Computed values

formula, system, theory, remark, "lasting energy change (of the relaxed slab and whatever left it, at rest, over the untouched slab and the free projectile) [eV]"
W(100) without adsorbates, "one impact of a neutral 25 eV He atom, incident along the normal, on a line that passes 1.46 Å from W at the top and 1.59 Å from W at the top, slab at 0 K", RPBE on r²SCAN geometries, "not checked against measurements; one trajectory, not a mean; too near zero to tell its sign", 0.01
Br-passivated 2×1 Si(100) surface with each dimer atom capped by a single Br, "one impact of a neutral 35 eV Ar atom, incident along the normal, aimed at a point 0.1 Å from the highest Si atom, on a line that passes 0.77 Å from Br 2.1 Å above the top and 0.10 Å from Si at the top, slab at 0 K", DFT (r2SCAN), "not checked against measurements; a longer run might end differently; one trajectory, not a mean", 2.40